First-principles data

Experimentally, Ti (P63/mmc) has a shear modulus of 44.8 GPa (polycrystal, annealed) and a Poisson's ratio of 0.34 (>99% purity). Experimentally, Ti (hcp) has a Young's modulus of 116 GPa (average). Within PBEsol, fcc Ti is found to have a DOS near E_F (about ±0.2 eV) of 1.647 states/eV per atom, a Fermi-surface average of v_F of 3.575 10⁵ m/s, a Hill shear modulus of 37.25 GPa, an aggregate Young's modulus Y (VRH) of 100.8 GPa, an E − E_hcp of 56.43 meV atom⁻¹ and a ν_VRH of 0.353.

Within r2SCAN, YAlN₂ (P3m1) ((0001) plane strained biaxially by +1.5%) (remark: doubtful) is found to have a hole conductivity effective mass (directional harmonic mean) of 2.642 m_0.

Sr₂NI (R3̄m) was studied in LDA, where its computed direct gap E_g,dir equals 1.765 eV.

Within PBEsol, HfSiC2 (P-4m2) (+1% biaxial strain in the (001) plane) is found to have a c44 of 26.10 GPa, a strain-induced change in total energy of 1.974 meV atom⁻¹, an average in-plane stress (σ_xx + σ_yy)/2 (tensile > 0) of 2.519 GPa, a ν_VRH of 0.383, a polycrystalline longitudinal elastic wave velocity v_l of 5.540 km s⁻¹ and a v_t (polycrystal) of 2.410 km s⁻¹.

Within SCAN, FeS₂ (Pa3̄) (constrained to the RuS₂ lattice) (remark: doubtful) is found to have a computed bandgap of 1.0 eV.

Within PBE, antifluorite Li2S (Fm-3m) (-1.2% biaxial strain in the (111) plane) is found to have a computed direct gap E_g,dir of 4.444 eV.

Sc₂YN₃ (I4/mmm) was studied in optB88-vdW (remark: doubtful: it includes the strain energy of another functional's geometry), where its ΔH_f equals -2.1 eV/atom.

Within PET-OMat-S (machine-learned potential), NbRuRhAl (P4mm) is found to have an average volume per atom of 15 Å^3/atom.